tetragonal Nb2Co2AlSb [I-42d] by DFT-r2SCAN → electron density of states mass 0.72 m_e, effective density of conduction states at 300 K 1.5e+19 per cm³, distance to the next conduction band 0.00 eV, hole mass 0.66 m_e, hole density of states mass 1.1 m_e, effective density of valence states at 300 K 3e+19 per cm³
rhombohedral Rb3Sc3PaTe8 [R-3m] by r²SCAN+rVV10 → site moments (Pa) 1.05 μB
CsLiCu2Cl4 [I222] by r²SCAN+rVV10 → field gradient Vzz (Cs) 6.06 ×10²¹ V/m², field gradient's asymmetry (Cs) 0.36, quadrupole coupling size (Cs) 0.503 MHz, highest NQR line (Cs) 0.106 MHz, field gradient Vzz (Li) 0.027 ×10²¹ V/m², field gradient's asymmetry (Li) 0.37
monoclinic Ta2VS6 [C2/m] by r²SCAN+rVV10 → energy of formation -1.19 eV per atom
Ru2ZnB2 [Cmmm] by DFT-r2SCAN → elastic constant (C44) 85.7 GPa, elastic constant (C55) 133 GPa, elastic constant (C66) 95.7 GPa
monoclinic MnSb4S7 [C2/m] by DFT-HSE06 → theoretical least direct gap 1.16 eV, theoretical band gap with spin-orbit coupling 1.04 eV
orthorhombic trinickel diarsenide [Ibam] by DFT-r2SCAN → mean Bader charge (Ni) 0.10 e, mean Bader charge (As) -0.14 e
orthorhombic Sc2ZnIn5 [Amm2] by DFT-r2SCAN → wavelength (dip in reflectance) 410 nm, reflectance (dip in reflectance) 57 %
monoclinic Ba6Ge2NF [P2_1/c] by r²SCAN+rVV10 → theoretical least direct gap 0.63 eV
trigonal KNaTcBr6 [P-31c] by r²SCAN+rVV10 → electrons per atom (filled shells, K 3p) 6.0, band centre from the valence band top (filled shells, K 3p) -12.05 eV, electrons per atom (filled shells, Tc 4d) 5.3, band centre from the valence band top (filled shells, Tc 4d) -2.59 eV, electrons per atom (filled shells, Br 4p) 5.4, band centre from the valence band top (filled shells, Br 4p) -1.49 eV
tetragonal Sr4LaAg5 [P4/mmm] by DFT-r2SCAN → reflectance (450 nm) 46 %, reflectance (550 nm) 43 %, reflectance (633 nm) 41 %, reflectance (650 nm) 43 %
C26H18N4 [P-1] by r²SCAN+rVV10 → elastic constant (C45) 1.1 GPa, elastic constant (C46) 0.3 GPa, elastic constant (C56) -0.6 GPa